Crystal & System & Functional & Remark & E$_{th}$ (thermochemical, 0 K) [eV] \\
\hline
gas-phase ion-pair formation e⁻ + SiH(NMe2) → SiH⁺ + NMe2⁻ + e⁻ & - & CCSD(T)//ωB97X-D3(BJ) & not checked against measurements & 11.52 \\
gas-phase dissociative ionization e⁻ + Hf(tBu)(OMe)3 → Hf(OMe)3⁺ + tBu + 2 e⁻ & - & PBE0-D3(BJ)//ωB97X-D3(BJ) & not checked against measurements & 8.70 \\
the gas-phase dissociative electron attachment e⁻ + AlOBr → AlBr + O⁻ & - & CCSD(T)//ωB97X-D3(BJ) & not checked against measurements & 2.99 \\
the gas-phase dissociative ionization e⁻ + W(vinyl)Cl5 → W(vinyl)Cl4⁺ + Cl + 2 e⁻ & - & PBE0-D3(BJ)//ωB97X-D3(BJ) & not checked against measurements & 10.02 \\
gas-phase dissociative electron attachment e⁻ + HNEt2 → NEt2 + H⁻ & parent molecule: diethylamine & r2SCAN-D4//ωB97X-D3(BJ) & not checked against measurements & 3.02 \\
electron-attachment-induced OAc loss from gas-phase SiH$_3$(OAc) giving SiH$_3$⁻ & - & PBE0-D3(BJ)//ωB97X-D3(BJ) & not checked against measurements & 3.24 \\
electron-attachment-induced cleavage of vapor-phase ClCO into neutral CO and the atomic chlorine anion & - & PBE0-D3(BJ)//ωB97X-D3(BJ) & not checked against measurements & -2.84 \\
gas-phase dissociative ionization e⁻ + AlF3(py) → AlF2(py) + F⁺ + 2 e⁻ & py: pyridine & r2SCAN-D4//ωB97X-D3(BJ) & not checked against measurements & 24.50 \\
the gas-phase ion-pair formation e⁻ + Nb(NH2)5 → Nb(NH2)4⁺ + NH2⁻ + e⁻ & - & ωB97M-V//ωB97X-D3(BJ) & not checked against measurements & 7.73 \\
gas-phase dissociative ionization e⁻ + AlF3(thf) → AlF3 + THF⁺ + 2 e⁻ & thf: tetrahydrofuran & PBE0-D3(BJ)//ωB97X-D3(BJ) & not checked against measurements & 10.68 \\
the gas-phase dissociative ionization e⁻ + GeCl(OEt) → Ge(OEt) + Cl⁺ + 2 e⁻ & - & B2GP-PLYP-D3(BJ)//ωB97X-D3(BJ) & not checked against measurements & 17.17 \\
gas-phase dissociative ionization e⁻ + Hf(SiMe3)Cl3 → HfCl3⁺ + SiMe3 + 2 e⁻ & - & ωB97M-V//ωB97X-D3(BJ) & not checked against measurements & 10.53 \\
Br atom elimination from IrBr$_2$ upon gas-phase electron capture to leave the IrBr⁻ anion & - & B2GP-PLYP-D3(BJ)//ωB97X-D3(BJ) & not checked against measurements; a ground state's spin is unsure & 1.45 \\
gas-phase dissociative electron attachment e⁻ + TaMeCl → TaCl + CH3⁻ & - & r2SCAN-D4//ωB97X-D3(BJ) & not checked against measurements; includes a large, rough spin-orbit shift; a ground state's spin is unsure & 3.32 \\
the gas-phase ion-pair formation e⁻ + IrCl3(OH) → IrCl3⁺ + OH⁻ + e⁻ & - & CCSD(T)//ωB97X-D3(BJ) & not checked against measurements; a ground state's spin is unsure & 10.14 \\
gas-phase dissociative electron attachment e⁻ + Mg(NH2)(OiPr) → Mg(NH2) + OiPr⁻ & - & CCSD(T)//ωB97X-D3(BJ) & not checked against measurements & 2.48 \\
gas-phase dissociative ionization e⁻ + AlMe2(iBu) → AlMe2 + iBu⁺ (rearranged) + 2 e⁻ & - & ωB97M-V//ωB97X-D3(BJ) & not checked against measurements & 9.81 \\
the gas-phase dissociative electron attachment e⁻ + MoOCl(OEt) → MoOCl + OEt⁻ & - & ωB97M-V//ωB97X-D3(BJ) & not checked against measurements & 2.52 \\
gas-phase dissociative ionization e⁻ + SeCl(OiPr) → SeCl + OiPr⁺ (rearranged) + 2 e⁻ & - & B2GP-PLYP-D3(BJ)//ωB97X-D3(BJ) & not checked against measurements & 8.03 \\
gas-phase dissociative ionization e⁻ + CH3C≡CH → CH3CC + H⁺ + 2 e⁻ & parent molecule: propyne & B2GP-PLYP-D3(BJ)//ωB97X-D3(BJ) & this method's mean absolute error is over its lab check's limit & 19.32 \\
gas-phase electron-impact dissociative ionization e + SiF$_3$(NH$_2$) → SiF$_3$⁺ + NH$_2$ + 2e & - & CCSD(T)//ωB97X-D3(BJ) & not checked against measurements & 14.19 \\
H⁺ fragment ion production via e⁻ + AlH$_2$(CF$_3$) → AlH(CF$_3$) + H⁺ + 2e⁻ in the gas phase & - & ωB97M-V//ωB97X-D3(BJ) & not checked against measurements & 17.08 \\
gas-phase dissociative electron attachment e⁻ + WOCl4(PMe3) → WOCl3(PMe3) + Cl⁻ & - & r2SCAN-D4//ωB97X-D3(BJ) & not checked against measurements & -1.13 \\
Co⁺ + F⁻ ion-pair channel in gas-phase electron–CoF collisions & - & B2GP-PLYP-D3(BJ)//ωB97X-D3(BJ) & not checked against measurements; a ground state's spin is unsure & 8.33 \\